compound  system  functional  result
GeCl2 + GeH3 → GeCl + GeH3Cl (abstraction, gas phase)  -  ωB97X-D3(BJ)  length of the newly formed Ge–Cl bond in the second product 2.15 Å; Mayer's bond order for the new germanium-chlorine bond in the second-listed product 1.01; Hirshfeld charge on Ge in the second product 0.33 e
the transition state of the gas-phase ligand exchange GeH3Cl + SiH4 → GeH4 + SiH3Cl  singlet path  ωB97X-D3(BJ)  Ge-Cl distance (breaking bond) 2.57 Å; Ge-Cl Mayer bond order (breaking bond) 0.44; Si-H distance (breaking bond) 1.59 Å; Si-H Mayer bond order (breaking bond) 0.53; Ge···H separation in the nascent bond 1.73 Å; Mayer bond order of the forming Ge-H bond 0.40
bimolecular gas-phase exchange GeCl2(CH3)2 + Al(CH3)3 → GeCl(CH3)3 + Al(CH3)2Cl  -  ωB97X-D3(BJ)  length of the reacting Ge–Cl bond in the first reactant 2.15 Å; Ge–Cl Mayer bond order in the first reactant (reacting bond) 1.01; Hirshfeld charge of Ge in the first reactant 0.43 e; reacting Al-C bond distance in reactant 2 1.96 Å; Mayer bond order in reactant 2 of the Al–C bond involved in the reaction 1.05; Hirshfeld charge on Al in the second reactant 0.59 e